Simulation summary

r2SCAN+U predicts that VMnNaO₄ (Pnma, No. 62) has a shear modulus G of 37 GPa and an E-modulus of 96 GPa.
DD-r2SCANH with spin-orbit coupling gives CaSrS₂ (P4/mmm, No. 123) a DD-r²SCANH E_g(min. direct) − E_g(fundamental) of 0.00 eV.
r2SCAN+rVV10 predicts that Sn₃Ag₂Sr₂ (Cmcm, No. 63) has a mean atomic volume of 27.1 Å³/atom.
r2SCAN+U gives Cr₈Y₇LaTe₈O₄₈ (P1̄, No. 2) a calculated band gap of 3.24 eV.
r2SCAN gives Gd₂Hf₂O₇ (gadolinium hafnate) (Fd3̄m, No. 227) a site magnetic moment (max.) of 6.86 Bohr magnetons, a saturation magnetisation μ_0M_s of 0.00 T and a FM stabilisation energy against the most favourable competing order of -2 meV per magnetic atom.
r2SCAN+rVV10 gives Pd₃Te₂ (Cmcm, No. 63) a mean atomic volume of 19.5 Å³/atom.
the study of doping limits (r2SCAN, against HSE06's band edges) predicts that Bi₂BaO₆ (P3̄1m, No. 162) has a depth of the n-type pinning level below the bottom of the conduction band of -1.14 eV.
r2SCAN+rVV10 predicts that the Ti₄SrBa₃O₁₂(310) surface (I4mm, No. 107) has a γ_surf of 1.42 J/m².
r2SCAN gives Mo₃K₂Se₁₈ (P2₁, No. 4) a shear modulus G of 8 GPa and an E-modulus of 20 GPa.
RPBE gives BaAg (Pnma) (slab: large) (remark: relaxed again to a volume 9% larger than its try's) a DFT (RPBE) adsorption energy for N* of -0.32 eV.
r2SCAN+rVV10 gives Ag2HgGeTe2S2 (Pmn21) a total magnetic moment per atom of 0.00 μB per atom.
r2SCAN gives Mg3Se2S (P-3m1) a shear modulus G of 49 GPa and an E-modulus of 120 GPa.
r2SCAN+rVV10 predicts that the GaBi₂Se₄(0001) surface (R3̄m, No. 166) has a γ_surf of 0.17 J/m².
HSE06 gives Rb2C2O4 (Pbam) a calculated band gap of 4.66 eV.
r2SCAN+rVV10 gives Cs2VSe3 (Cmcm) a calculated band gap of 0.93 eV.
r2SCAN gives the (101̄1) surface of WGe₂ (tungsten digermanide) (P6₂22, No. 180) a γ_surf of 1.08 J/m².
the study of a defect (r2SCAN+rVV10, against HSE06's band edges) gives the Mg_In defect in InCdPSe (R3m, No. 160) a defect formation energy (DFE) with E_F at the center of the band gap, under defect-favoring growth conditions of 0.95 eV.
r2SCAN gives the η-carbide-type Pd₂Zr₄O(311) surface a γ_surf of 1.82 J/m².
r2SCAN gives the Sn₂₃Rh₃₆Zr(0001) surface (R3, No. 146) a γ_surf of 1.23 J/m².
r2SCAN+rVV10 gives SrMg3In2 (C2/m) a bulk modulus K of 38 GPa.
the study of doping limits (r2SCAN, against HSE06's band edges) predicts that spinel cadmium aluminate has a depth of the n-type pinning level below the bottom of the conduction band of 0.94 eV and a p-type doping limit relative to the valence band maximum of 2.48 eV.
r2SCAN predicts that ReSn₇Zn₈Cu₁₆S₃₂ (I4̄, No. 82) has a calculated band gap of 0.14 eV.
In experiments on SrO2 (I4/mmm), the density is 4.78 g/cm³. r2SCAN gives SrO₂ (strontium peroxide) (Immm, No. 71) a density ρ of 4.36 g cm⁻³, an E_compound − E_competing phases of 23 meV per atom and a cohesive energy E_c of 4.57 eV atom⁻¹.
HSE06 predicts that LiBa₄CuO₁₀C₂ (I4̄2m, No. 121) has a calculated minimum direct band gap of 3.43 eV and a calculated band gap with SOC of 2.69 eV.
r2SCAN predicts that the Sn₂Ni₂MgLa(011̄2) surface (P3̄m1, No. 164) has a NH₃ adsorption energy ΔE_ads in the molecular state from r2SCAN of -0.94 eV.
RPA, on RPBE's structures gives the BeRu₃V₂(001) surface (P4/mmm, No. 123) a CO adsorption energy (RPA) of -1.57 eV.
r2SCAN predicts that Ga₂Au₃Ba (Cmcm, No. 63) has a bulk modulus K of 73 GPa.
HSE06 predicts that columbite manganese niobate has a calculated minimum direct band gap of 3.37 eV.
r2SCAN+rVV10 gives the neutral V_Al defect in AlIn₃Sb₄ (P4̄3m, No. 215) (aluminum chemical potential at its upper limit) an E_form of 2.56 eV.
r2SCAN predicts that orthorhombic lithium gallium selenide has an electronic part of the relative permittivity at the r²SCAN level of 5.30.
r2SCAN+rVV10 gives the (001) surface of ZrSiS (P4/nmm) a γ_surf of 0.58 J/m².
r2SCAN gives Gd24BiGa7O48 (Cm) (remark: the magnetic order is undecided) a total magnetic moment per atom of 0.00 μB per atom.